Simulation summary

[RPBE] RuFeCl6, sheet (remark: doubtful): vacuum work function = 6.02 eV
[LDA] NiOCl, two-dimensional structure, in the CrOCl lattice: vacuum work function = 6.15 eV
[rSCAN] ZrSeTe, two-dimensional structure, uniaxial strain of +1.6% in the sheet plane, transverse to the shortest primitive vector: vacuum work function = 5.01 eV
[GGA-PBE] Pt3CuSe4, two-dimensional structure (remark: doubtful): vacuum work function = 5.40 eV
[GGA-PBEsol] PdTa2S5, two-dimensional structure: vacuum work function = 5.56 eV
[GGA-PBE] WHfTe4, two-dimensional structure, biaxial strain ε∥ = +1.5%: vacuum work function = 5.11 eV
[PBE+SOC] ZrTiSe4, two-dimensional structure, biaxial strain ε∥ = -0.8%: vacuum work function = 5.33 eV
[GGA-PBEsol] C, two-dimensional structure, biaxial strain ε∥ = +0.8% (remark: doubtful): vacuum work function = 4.38 eV
[GGA-PBE] MoSe2, two-dimensional structure, biaxial strain ε∥ = -1.5%: vacuum work function = 5.01 eV
[GGA-PBEsol] PdTa2S4Se2, two-dimensional structure (remark: doubtful): vacuum work function = 5.38 eV
[GGA-PBE] TiMoSe2Te2, two-dimensional structure: vacuum work function = 4.63 eV
[GGA-PBEsol] HfSnS2Se2, two-dimensional structure, biaxial strain ε∥ = -1.5% (remark: doubtful): vacuum work function = 5.95 eV
[GGA-PBEsol] NiO, sheet: vacuum work function = 4.95 eV
[GGA-PBE] CuO, two-dimensional structure, in the SnO lattice: vacuum work function = 4.91 eV
[GGA-PBE] Ga2Se2Te, two-dimensional structure, in the Sb2Se2Te lattice (remark: doubtful): vacuum work function = 5.43 eV
[GGA-PBE] HfZrNb2Se8, sheet, on the lattice of HfZrTi2Se8: vacuum work function = 5.05 eV
[r²SCAN] GeBiInTe4, two-dimensional structure (remark: doubtful): vacuum work function = 5.12 eV
[LDA] MoS2, sheet, -0.5% biaxial strain in its plane: vacuum work function = 5.86 eV
[rev-vdW-DF2] PbSnSe3, two-dimensional structure, uniaxial strain of +2.4% in the sheet plane, transverse to the shortest primitive vector (remark: doubtful): vacuum work function = 5.94 eV
[r²SCAN] NbMoS4, two-dimensional structure: vacuum work function = 6.19 eV
[PBE+rVV10L] WReS4, two-dimensional structure, uniaxial strain of +1% in the sheet plane, transverse to the shortest primitive vector: vacuum work function = 4.39 eV
[GGA-PBE] TaSe2, two-dimensional structure: vacuum work function = 4.65 eV
[GGA-PBEsol] Pt2SeTe, two-dimensional structure (remark: doubtful): vacuum work function = 4.43 eV
[LDA] ZrSnSe4, two-dimensional structure, uniaxial strain of +1.2% in the sheet plane, transverse to the shortest primitive vector: vacuum work function = 5.96 eV
[GGA-PBE] TaTe2, two-dimensional structure: vacuum work function = 4.82 eV
[GGA-PBEsol] HfVSe4, two-dimensional structure: vacuum work function = 5.35 eV
[rSCAN] WS2, two-dimensional structure, uniaxially strained by +6% along a shortest lattice vector, transverse dimensions unchanged: vacuum work function = 6.03 eV
[GGA-PBE] V3GeSe8, two-dimensional structure, biaxial strain ε∥ = +2.4%: vacuum work function = 5.38 eV
[r²SCAN] HfZrBi2Br2, sheet, +1.5% biaxial strain in its plane: vacuum work function = 4.38 eV
[HSE] CoMoS2Se2, two-dimensional structure (remark: doubtful: this k-mesh is coarse for a metal): vacuum work function = 5.32 eV
[GGA-PBEsol] Lu2CNIBr, two-dimensional structure (remark: doubtful): vacuum work function = 4.59 eV
[GGA-PBEsol] Nb2Se3S, two-dimensional structure, biaxial strain ε∥ = +0.75%: vacuum work function = 5.72 eV